Computed values

| Formula | Case | Functional | Mean bond length of Al (inside a domain) [Å] | Mean bond length of Ga (inside a domain) [Å] | Mean bond length of Al (at the wall) [Å] | Mean bond length of Ga (at the wall) [Å] |
|---|---|---|---|---|---|---|
| 180° ferroelectric domain wall lying in the (112̄0) plane of wurtzite Al₀.₄₁₇Ga₀.₅₈₃N | armchair inversion domain boundary, single random configuration of 240 sites | r2SCAN+rVV10 | 1.891 | 1.943 | 1.885 | 1.937 |